First-principles data

[HSE06 on r2SCAN geometries] amorphous In-Ga-Zn oxide (In:Ga:Zn = 4:2:3), In atom (neighbours O at 2.19, 2.19, 2.20, 2.23 and 2.24 Å; H at 1.83 Å; nearest metal Ga at 2.95 Å; 1.83 Å from the defect) at an O vacancy holding one H (charge -1; as H on metal; the missing O was bonded to 3 In; nearest metals In at 1.4 Å, In at 2.1 Å, In at 2.3 Å, Zn at 2.9 Å and Zn at 3.3 Å) (remark: such values missed their lab check, which had only other elements; a learned potential made the glass; it may ionize in a larger cell; metals trap two of the electrons, and in HSE06 such forms are almost never as stable as charge +1): quadrupole coupling constant C_Q of ¹¹⁵In = -186 MHz, quadrupolar asymmetry parameter η_Q = 0.74
[PBEsol + Boltzmann transport] hcp Ru(11-20) roughened by a two-layer-high mound of about one monolayer of its own atoms, 80 Å² surface cell (remark: the same calculation in r2SCAN missed its lab check): fraction of drift momentum lost in surface scattering, 1 - p (0 if specular) = 0.802, current-direction-averaged slope of film resistivity versus inverse thickness per surface, thick-film limit = 6.21 μΩ cm nm, (ρ − ρ_bulk)·d per surface of a thick film, current parallel to [0001] = 3.60 μΩ cm nm, (ρ − ρ_bulk)·d per surface of a thick film, current parallel to [1-100] = 8.81 μΩ cm nm
[HSE06 ΔSCF on r2SCAN+rVV10 geometries] amorphous InGaZnO4 with a surface OH density of 6.9 nm⁻², Zr atom (in C8H25N4Zr; bonded to 4 N, and to 2 O of the surface) of reacted Zr(NMe2)4 (turned into C8H25N4Zr (with H from the slab, on Ga and O)), coverage 0.86 per nm² (remark: not checked against measurements; one small patch, and a learned potential made the glass; the surface is metastable, as it has a lower form; other products may be lower; less sure for a transition metal in a compound): core-level Zr 3d5/2 binding-energy shift (relative to Zr bonded to 4 N in gaseous Zr(NMe2)4) = 0.41 eV
[rev-vdW-DF2] cyclopentadienyl adlayer on Si-terminated CoSi2(111), 1.12 nm² cell (remark: lies above a mixture of thinner and denser layers in rev-vdW-DF2; the thin slab's top layer has slid): φ (coverage 4.5 nm⁻²) = 3.94 eV, mean Bader charge per adsorbate at 4.5 per nm² = -1.07 e
[ωB97M-V/SMD//B3LYP-D4 with 12 explicit outer waters plus a DLPNO-CCSD(T) correction found without them] acid ionization [TaF4(OH)(H2O)](aq) ⇌ H⁺(aq) + [TaF4(OH)2]⁻(aq) (remark: the same calculation in ωB97M-V/SMD missed its lab check; the method's mean absolute error on like measurements is 1.9 log units): dissociation constant (pKa, 25 °C) = 1.6
[HISS + transition-state theory with a kT/h prefactor] an O vacancy near the interface of amorphous ZrO2 on amorphous Al2O3, 0.9 Å into the amorphous Al2O3 from interface 1, total charge +1, reaction: H in the O vacancy → the vacancy + H on a nearby anion (remark: one path at one site in one model; not checked against measurements): lg(k_f/s⁻¹), ZPE-corrected, at 125 °C = -28.5, lg(k_f/s⁻¹), ZPE-corrected, at 400 °C = -11.4
[PBEsol ΔSCF on r2SCAN+rVV10 geometries] bare W(110) slab, C atom (in C4H9S; bonded to 3 H and C) of reacted BuSH (split into C4H9S (on W) and H (on W)), coverage 0.88 per nm² (remark: its lab check passed, but had no case like this; other products may be lower): binding energy E_b of the carbon 1s level with respect to the Fermi energy after calibration to one experimental line = 284.74 eV
[r2SCAN+rVV10] monoclinic HfO2, space group P21/c, doped with magnesium (3.12% of cation sites) and containing 1.56% compensating oxygen vacancies, clamped to the polar phase's (111) plane at 0% biaxial strain, in its own lowest orientation, one quasi-random Hf31MgO63 cell (remark: not checked against measurements; the monoclinic phase is strongly distorted): one third of the trace of the static dielectric tensor at fixed strain = 25.4, low-frequency clamped dielectric constant normal to the film, long axis at about 55° and twofold axis at about 55° to the normal, normal within its acute angle = 20.3, average high-frequency dielectric constant ε_∞ = 4.49, ε_min^S (static, smallest principal value) = 15.2, intermediate principal static κ at fixed strain = 21.8, highest principal component of the static clamped-strain permittivity = 39.4
[optB88-vdW//rev-vdW-DF2] AlH(CH3)I* → AlH(CH3)* + I* on the Al-terminated Al3Ta(110) surface (remark: the same calculation in rev-vdW-DF2 missed its lab check): barrier height from the adsorbed reactant to the transition state = 0.35 eV, TS energy vs. gas-phase reactant = -1.74 eV
[PBE0-D3(BJ) on r2SCAN+rVV10 geometries] Hf2Si2O5N2 in the amorphous state, reaction Hf-N + H2O → Hf-OH + H-N of one molecule with one Hf-N bond, lowest found in a search over such bonds (remark: barely checked against measurements; a learned potential made the glass; probably about 0.2 eV too low, to judge by coupled cluster on molecules; the search is unsure in glasses with a metal; the attacked bond doesn't fully break): TS energy (relative to the isolated molecule and bare glass) = -0.57 eV
[r2SCAN+rVV10//rev-vdW-DF2] decomposition of adsorbed cyclo[C(CHCH2)CHCHCHCH] to adsorbed cyclo[C(CHCH2)CCHCHCH] and adsorbed H on Si-terminated IrSi(011) (cell axes b < a < c) (remark: not checked against measurements): reaction energy for separately adsorbed reactants and products = -0.15 eV
[PBEsol on r2SCAN+rVV10 geometries] vacuum-separated HfO2 (112) slab containing 8 cation planes and constructed from the tetragonal structure (space group P42/nmc), indexed on a 3.6 × 3.6 × 5.2 Å cell, with 1 × (O replaced by NH) on each face per 36 Å² cell (remark: not checked against measurements; it may have no barrier to the lower form; only metastable): surface energy γ (mean of both faces, relative to the crystal and free NH3 and H2O at 0 K) = 2.06 J m⁻², formation energy relative to bulk monoclinic P21/c and gas-phase NH3 and H2O at 0 K = 720.6 meV per cation, energy of reaction of the bare film with NH3 to release H2O, per O replaced by NH (exothermic if negative) = 0.820 eV
[r2SCAN+rVV10//rev-vdW-DF2] the reaction CH3CH(CH3)O* → CH3C(CH3)O* + H* on Ir(111) (remark: not checked against measurements): reaction energy for separately adsorbed reactants and products = -0.34 eV
[PBE0-D4//rev-vdW-DF2] the sublimation Ga2(tBu)2(NEtMe)2Cl2(s) → Ga2(tBu)2(NEtMe)2Cl2(g), molecular crystal, space group P-421c, 4 formula units per primitive cell, hypothetical packing copied from the Al analogue (remark: the same calculation in rev-vdW-DF2 missed its lab check on differences between like compounds): magnitude of the static lattice energy (vibrations neglected) = 110.4 kJ mol⁻¹, enthalpy of sublimation at 298 K, estimated as the static sublimation energy minus 2RT = 105.4 kJ mol⁻¹, D4 vdW part of the vibrationless sublimation energy = 109.3 kJ mol⁻¹
[r2SCAN + T-matrix and Boltzmann transport] 3C-SiC (space group F-43m), Co on Si's site, charge +1, no free-carrier scattering, 1e20 defects/cm³ (remark: this method missed its lab check on dopants that give free carriers; the defect's scattering is probably a little low): mode-averaged phonon-defect scattering rate at ν = 2 THz = 0.14 ns⁻¹, mode-averaged phonon-defect scattering rate at ν = 3 THz = 0.80 ns⁻¹, mode-averaged phonon-defect scattering rate at ν = 4 THz = 3.5 ns⁻¹, mode-averaged phonon-defect scattering rate at ν = 6 THz = 88 ns⁻¹, mode-averaged phonon-defect scattering rate at ν = 8 THz = 120 ns⁻¹, mode-averaged phonon-defect scattering rate at ν = 12 THz = 73 ns⁻¹
[ωB97M-V//ωB97X-D3(BJ)] the gas-phase dissociation BHI2⁻ → BI2⁻ + H (remark: not checked against measurements): 0 K dissociation energy = 3.35 eV
[a mean-field microkinetic model on rev-vdW-DF2 (worse than guessing on published processes)] thermal ALD of Ni2Si on Ni-terminated δ-Ni2Si(100) (axes b < a < c) from Ni(iPr-amd)2, then SiH3N(CH3)2, doses: 10 Pa for 2 s then 100 Pa for 10 s, with 5 s purges, iPr-amd: N,N'-diisopropylacetamidinate (remark: this model missed its lab check; growth from the precursor alone may be false; the model has no sink for the precursor's carbon, so any that stays limits growth; saturation is unsure, as dense layers rebuild the surface; self-limited growth, off the film's composition, with solid C favoured): net areal density of Ni atoms added per cycle at 200 °C = 2.4 atoms/nm², net areal density of Si atoms added per cycle at 200 °C = 4.9 atoms/nm²
[PBEsol] PtSn4-type Sn4Ir, r2SCAN structure, axes c < a < b: ρ₀λ product along a (constant mean free path approximation) = 17.3 ×10⁻¹⁶ Ω m², product of bulk resistivity and electron mean free path for current along b, with constant mean free path = 22.2 ×10⁻¹⁶ Ω m², ρ₀λ product along c (constant mean free path approximation) = 18.1 ×10⁻¹⁶ Ω m², resistivity-mean free path product ρλ in the constant-λ approximation (from the orientationally averaged conductivity) = 18.9 ×10⁻¹⁶ Ω m²
[r2SCAN] TaSi2 (space group P6_222), freestanding nanowire (growth direction [2-1-10], diameter 0.48 nm), 6 atoms per repeat, as Ta2Si4 (remark: partly reconstructed from the ideal cut): electronic DOS per atom at the Fermi energy (smearing applied, Fermi energy in the bandgap) = 0.0532 states/(eV atom)
[LAK on r2SCAN geometries] amorphous oxide with a metal composition of In:Ga:Zn = 5:1:6, O atom (bonded to 1 Ga and 3 Zn; 3.88 Å from the defect) at an O vacancy holding one H (charge +1; as H on metal; the missing O was bonded to 1 In, 1 Ga and 2 Zn; nearest metals Ga at 1.8 Å, Zn at 2.0 Å, In at 2.1 Å, Zn at 2.7 Å and Zn at 3.0 Å) (remark: such values missed their lab check; a learned potential made the glass): nuclear quadrupole coupling constant C_Q of ¹⁷O = 3.88 MHz
[transition-state theory on rev-vdW-DF2//r2SCAN+rVV10] bare Cu(111), bis(cyclopentadienyl)ruthenium adsorbed on a full inhibitor layer of 3-hexyne (bound by hexyne → C6H9* + ½ H2; 2.7 per nm²), less one molecule per cell,, 1.48 nm² cell, gas at 10 Pa (remark: not checked against measurements; with estimated vibrations): log10 of the fractional coverage of physisorbed or chemisorbed intact molecules in equilibrium with the gas at 250 °C, not counting reactions = -6.1
[PBE0-D3(BJ)//ωB97X-D3(BJ)] oxidative addition RhCl(PF3)(g) + NH3(g) → RhH(NH2)Cl(PF3)(g) (remark: the same calculation in ωB97M-V missed its lab check on activation energies): enthalpy of activation at 298 K (triplet pathway, from separated reactants) = 91.6 kJ mol⁻¹
[r2SCAN+rVV10] α-Al2O3(0001) slab with a fluorinated surface holding 10.2 F per nm², reaction Al* + 3 F* + 3 HCOOH(g) → Al vacancy + Al(HCOO)3(g) + 3 HF(g) at a top Al atom (originally bonded to 3 F and 3 O), in a rebuilt form of the surface, 1.37 nm² cell (remark: this method missed its lab check on which materials etch; the starting site has a lower form; the surface has many rebuilt forms, and lower ones may exist): overall ΔE per removed atom = 4.52 eV
[r2SCAN-D4//ωB97X-D3(BJ)] gas-phase dissociative ionization e⁻ + BMe2(NEtMe) → BMe(NEtMe)⁺ + CH3 + 2 e⁻ (remark: not checked against measurements): reaction threshold energy from thermochemistry at 0 K = 9.62 eV